According to DFT-HSE06, La2YIn3Se4S2 (space group P-1) has a mean interatomic distance between selenium and its 6 nearest neighbouring atoms of 3.135 angstrom.
At the DFT-r2SCAN level, a (11-20) slab of ordered Hg0.5Zn0.5S0.5Se0.5 (space group R3m) (8.1 Å thick film) shows a valence band maximum below the vacuum level of 5.91 eV.